Calculated properties

| Compound | System | Functional | Remark | Result |
|---|---|---|---|---|
| reaction HF* + O* → OH* + F* on Mo(111) | - | harmonic transition-state theory on rev-vdW-DF2 | this method missed its lab check on barriers | log₁₀(k1/s⁻¹), forward step, per site with θ = 1 for each adsorbed reactant, T = 200 °C 10.2; log₁₀(k1/s⁻¹), forward step, per site with θ = 1 for each adsorbed reactant, T = 300 °C 10.7; log₁₀(k1/s⁻¹), forward step, per site with θ = 1 for each adsorbed reactant, T = 400 °C 11.1 |
| Ru(acac)2* + O* → Ru(CH3C(O)CHC(CH2)O)(acac)* + OH* on Ru(10-11) | acac: acetylacetonate | harmonic transition-state theory on RPBE//rev-vdW-DF2 | - | log₁₀(k1/s⁻¹), forward step, per site with θ = 1 for each adsorbed reactant, T = 200 °C -0.6; log₁₀(k1/s⁻¹), forward step, per site with θ = 1 for each adsorbed reactant, T = 300 °C 1.6; log₁₀(k1/s⁻¹), forward step, per site with θ = 1 for each adsorbed reactant, T = 400 °C 3.2; log10 of the reverse rate coefficient in s⁻¹ per surface site at 300 °C, for unit coverages of the reacting species 4.3 |